reaction Ru(cymene)(tmm)* + O* → Ru(tmm)* + cyclo[C(CH(CH3)2)CH(O)CHC(CH3)CHCH]* on Ru(0001), cymene: p-cymene, tmm: trimethylenemethane
functional: RPBE//rev-vdW-DF2
remark: the path may rise further; only an estimate, as no saddle converged
activation barrier from the separately adsorbed reactants: 1.77 eV

reaction SiCl* + H* → HCl* + Si* on Si-terminated MnP-type RhSi(011) (axes b < a < c)
functional: r2SCAN+rVV10//rev-vdW-DF2
remark: the same calculation in rev-vdW-DF2 missed its lab check
activation barrier from the separately adsorbed reactants: 1.58 eV

Ti(CH3)* + H* → Ti* + CH4* on an Al-terminated Al3Ti(110) slab
functional: rev-vdW-DF2
remark: this method missed its lab check; the saddle is only one stage's, and another may be higher; DFT didn't follow the whole path
activation barrier from the separately adsorbed reactants: 0.42 eV

adsorbed HCl + adsorbed O → adsorbed OH + adsorbed Cl over Ir(111)
functional: optB88-vdW//rev-vdW-DF2
remark: the same calculation in rev-vdW-DF2 missed its lab check
activation barrier from the separately adsorbed reactants: 0.07 eV

elementary step cyclo[CCH2CH2CHCHCH2CHCH]* + O* -> cyclo[CCCH2CH2CHCHCH2CH]* + OH* on the Rh(211) surface
functional: optB88-vdW//rev-vdW-DF2
remark: the same calculation in rev-vdW-DF2 missed its lab check
activation barrier from the separately adsorbed reactants: 1.26 eV

the reaction Mo((CH3)3CN)2(N(CH3)2)2* + O* → Mo((CH3)3CN)2(CH3NCH2)(N(CH3)2)* + OH* on Mo(321)
functional: optB88-vdW//rev-vdW-DF2
remark: the same calculation in rev-vdW-DF2 missed its lab check; only an estimate, as no saddle converged
activation barrier from the separately adsorbed reactants: 1.20 eV

the reaction Al(CH3)3* + ScI3* → Al(CH3)3I* + ScI2* on Al/Sc-terminated Al3Sc(111)
functional: r2SCAN+rVV10//rev-vdW-DF2
remark: the same calculation in rev-vdW-DF2 missed its lab check; the saddle is only one stage's, and another may be higher; DFT didn't follow the whole path; the top lies below the separated reactants or products
activation barrier from the separately adsorbed reactants: 0.77 eV

reaction of adsorbed Al(CH3CH(CH2)CH3) with adsorbed H to form adsorbed Al and adsorbed CH3CH(CH3)CH3 on the Al/Co-terminated CoAl(110) surface
functional: RPBE//rev-vdW-DF2
activation barrier from the separately adsorbed reactants: 2.03 eV

*Al(CH3)3F + *TaF4 → *Al(CH3)2F + *Ta(CH3)F4 on Al-terminated Al3Ta(110)
functional: rev-vdW-DF2
remark: this method missed its lab check; the saddle is only one stage's, and another may be higher; DFT didn't follow the whole path
activation barrier from the separately adsorbed reactants: 0.48 eV

step in which adsorbed CH3C(O)CHC(O)CH2O and adsorbed O react to give adsorbed CH3C(O)CHC(O)CHO and adsorbed OH on Cu(111)
functional: rev-vdW-DF2
remark: this method missed its lab check
activation barrier from the separately adsorbed reactants: 0.72 eV